## B2 NiMn
DFT-PBEsol results
total spin moment ms of the cell: 68.85 Bohr magnetons
maximum site-projected spin moment: 3.425 Bohr magnetons